Simulation summary

## Rb3Hg4F12 (Im-3m, #229)
r²SCAN results
incompressibility: 63 GPa